Calculated properties

Task: estimate the r2SCAN result for ScMgPt2Al in I-4m2, No. 119.
Answer: volume 18 Å³ per atom